Computed values

Within GGA-PBE, double perovskite Ba2NiMoO6 [Fm-3m] (remark: doubtful: it includes the strain energy of another functional's geometry) is found to have an E_form of -2.15 eV atom⁻¹.
C15 LuAl2 was studied in GGA-PBEsol, where its cell volume per atom equals 18.9 Å³ per atom.
Pb2AlNbO6 [P4/mmm] (+1% biaxial strain parallel to (001)) was studied in GGA-PBE, where its cell volume per atom equals 12.7 Å³ per atom.
Within GGA-PBEsol, PdZnAl [F-43m] (remark: without LO-TO splitting) is found to have an ω_max(Γ) of 254 cm^-1.